According to DFT (r2SCAN), CaSr<sub>2</sub>Si<sub>6</sub> (P6/mmm) has an optical absorption per unit volume of a small spherical particle in water between 400 and 700 nm of 26 μm²/μm³ and an optical absorption per unit volume of a small spherical particle in water between 700 and 1350 nm of 6.1 μm²/μm³. At the DFT (r2SCAN) level, Ni3Sn-type lanthanum trialuminide (P6<sub>3</sub>/mmc) shows an optical absorption per unit volume of a small spherical particle in water between 400 and 700 nm of 13 μm²/μm³ and an optical absorption per unit volume of a small spherical particle in water between 700 and 1350 nm of 3.7 μm²/μm³. According to DFT (r2SCAN), Zn<sub>2</sub>Y (Imma) has an optical absorption per unit volume of a small spherical particle in water between 400 and 700 nm of 25 μm²/μm³ and an optical absorption per unit volume of a small spherical particle in water between 700 and 1350 nm of 6.1 μm²/μm³. According to DFT (r2SCAN), ZnBa<sub>3</sub>Te<sub>2</sub>O<sub>9</sub> (P-3m1) has an optical absorption per unit volume of a small spherical particle in water between 400 and 700 nm of 5.9 μm²/μm³ and an optical absorption per unit volume of a small spherical particle in water between 700 and 1350 nm of 18 μm²/μm³. At the DFT (r2SCAN) level, Y<sub>6</sub>P<sub>2</sub>SeS<sub>3</sub> (C2/m) shows an optical absorption per unit volume of a small spherical particle in water between 400 and 700 nm of 30 μm²/μm³ and an optical absorption per unit volume of a small spherical particle in water between 700 and 1350 nm of 14 μm²/μm³. At the DFT (r2SCAN) level, InPt<sub>2</sub>PdBa<sub>8</sub> (P2/m) shows an optical absorption per unit volume of a small spherical particle in water between 400 and 700 nm of 39 μm²/μm³ and an optical absorption per unit volume of a small spherical particle in water between 700 and 1350 nm of 7.6 μm²/μm³. At the DFT (r2SCAN) level, SnGaMg<sub>2</sub>La (I4mm) shows an optical absorption per unit volume of a small spherical particle in water between 400 and 700 nm of 16 μm²/μm³ and an optical absorption per unit volume of a small spherical particle in water between 700 and 1350 nm of 6.1 μm²/μm³. According to DFT (r2SCAN), Hg<sub>2</sub>K<sub>2</sub>Rb<sub>2</sub>O (C2/m) has an optical absorption per unit volume of a small spherical particle in water between 400 and 700 nm of 28 μm²/μm³ and an optical absorption per unit volume of a small spherical particle in water between 700 and 1350 nm of 19 μm²/μm³. According to DFT (r2SCAN), AuAg<sub>2</sub>Sc<sub>3</sub> (P4/mmm) has an optical absorption per unit volume of a small spherical particle in water between 400 and 700 nm of 27 μm²/μm³ and an optical absorption per unit volume of a small spherical particle in water between 700 and 1350 nm of 10 μm²/μm³. At the DFT (r2SCAN) level, AuDyGe (P6<sub>3</sub>mc) shows an optical absorption per unit volume of a small spherical particle in water between 400 and 700 nm of 11 μm²/μm³ and an optical absorption per unit volume of a small spherical particle in water between 700 and 1350 nm of 1.9 μm²/μm³. According to DFT (r2SCAN), AlPdRuMn (F-43m) has an optical absorption per unit volume of a small spherical particle in water between 400 and 700 nm of 13 μm²/μm³ and an optical absorption per unit volume of a small spherical particle in water between 700 and 1350 nm of 5.5 μm²/μm³. According to DFT (r2SCAN), Sn<sub>4</sub>CuPd<sub>3</sub>Sr<sub>2</sub> (P-4m2) has an optical absorption per unit volume of a small spherical particle in water between 400 and 700 nm of 35 μm²/μm³ and an optical absorption per unit volume of a small spherical particle in water between 700 and 1350 nm of 4.8 μm²/μm³.